Compound	Symmetry	Theory	Remark	Result
Al4 Fe16 Ge3 O32	P1, #1	DFT-HSE06	the magnetic order is undecided	total magnetic moment per atom 1.13 Bohr magnetons per atom
Ga1 H2 Nb10 Sn7 V14	Pmm2, #25	DFT-r2SCAN	-	max. atomic moment 1.55 Bohr magnetons; magnetic polarization J 0.00 T; absolute value of the spin polarization at EF 3 %